r2SCAN+rVV10 run on iridium telluride (Ir2Te5) [P-1] finished: compression modulus = 82 GPa